Simulation summary

Q: What does r²SCAN give for Er1 Mo1 O6 Ra2 (Fm-3m) (remark: doubtful: the cell isn't fully relaxed)?
A: The theoretical bandgap energy is 0.00 eV.